[r²SCAN] NaAuS2O8 in P21/c, neutral vacant oxygen site (site 1 of 4), 48-atom supercell: calculated gap between filled and empty levels = 1.706 eV
[rVV10] SiSSe in P-1, chlorine replacing sulfur, on 1 of 12 sublattice sites: calculated gap between filled and empty levels = 0.719 eV
[r²SCAN] magnesium chromate(VI) in C2/m, phosphorus replacing oxygen (site 3 of 5), on 1 of 32 sublattice sites: calculated gap between filled and empty levels = 0.324 eV
[HSE] Si31Cl in R3m: calculated gap between filled and empty levels = 0.000 eV, largest spin moment on one atom = 0.087 μB
[GGA-PBEsol] CsFeMo2O8 in P-3, neutral copper interstitial, 36-atom supercell (remark: not the ground state): calculated gap between filled and empty levels = 0.000 eV
[vdW-DF-C09] Co3Si7 in Im-3m, germanium replacing silicon (4-fold site), on 1 of 28 sublattice sites: calculated gap between filled and empty levels = 0.132 eV
[mTASK] MgAl2O4 in Cmcm, C substituting for O (next to 3 Al), 1 in 24: calculated gap between filled and empty levels = 2.548 eV
[LDA] Pb5SSe3Te in Cm, neutral Pb-on-Se antisite (site 3 of 3), 30-atom cell: calculated gap between filled and empty levels = 0.000 eV
[HSE] TaIrO4 in C2/m, neutral Ir-on-Ta antisite, 48-atom cell: calculated gap between filled and empty levels = 0.704 eV, net spin moment of the cell = 2 μB, largest spin moment on one atom = 0.434 μB
[r²SCAN] K6Fe2O5 in Cm, neutral vacant potassium site (4-fold site), 26-atom supercell: calculated gap between filled and empty levels = 0.318 eV
[optB86b-vdW] SnPt3Se8 in C2/m: calculated gap between filled and empty levels = 0.000 eV
[HSE] SnClBr in Pnma, neutral Cl interstitial, 24-atom cell: calculated gap between filled and empty levels = 0.000 eV
[HSE12s] SrBiBS4 in P-1, neutral sulfur-on-bismuth antisite, 28-atom supercell: calculated gap between filled and empty levels = 1.177 eV, net spin moment of the cell = 1 μB, largest spin moment on one atom = 0.250 μB
[HSE] Bi3InS6 in Cm, silicon replacing bismuth (site 3 of 3), on 1 of 9 sublattice sites: calculated gap between filled and empty levels = 0.000 eV, largest spin moment on one atom = 0.100 μB
[rMS-RPBEl] wurtzite MgTe in P63mc, Rh substituting for Mg, 1 in 18: calculated gap between filled and empty levels = 0.847 eV
[PBE0] Ba3SrNb2O9 in P-3m1, Sc substituting for Nb, 1 in 4: calculated gap between filled and empty levels = 2.448 eV, net spin moment of the cell = 2 μB, largest spin moment on one atom = 0.565 μB
[LDA] YSc4AlN6 in Cm: calculated gap between filled and empty levels = 0.125 eV
[HSE] zinc-blende HgSe in F-43m, B substituting for Hg, 6.25% B: calculated gap between filled and empty levels = 0.000 eV
[HSE] SnGeSb4Te8 in Pm: calculated gap between filled and empty levels = 0.192 eV, calculated widest gap near the Fermi level = 0.200 eV
[GGA-PBEsol] inverse spinel nickel(II) aluminate in Imma, neutral vacant aluminum site (6-fold site), 28-atom supercell: calculated gap between filled and empty levels = 0.000 eV
[GGA-PBEsol] In3Ga4AlSb8 in Pm: calculated gap between filled and empty levels = 0.000 eV
[rVV10] Zr3SSe5 in P3m1, tin replacing zirconium (site 1 of 3), on 1 of 12 sublattice sites: calculated gap between filled and empty levels = 0.000 eV
[HSE] InGa6P4As3 in Cm, neutral vacant phosphorus site (site 2 of 4), 42-atom supercell: calculated gap between filled and empty levels = 0.000 eV
[GGA-PBEsol] Na2UF6 in P-3, strontium replacing sodium (site 1 of 3), on 1 of 8 sublattice sites: calculated gap between filled and empty levels = 0.000 eV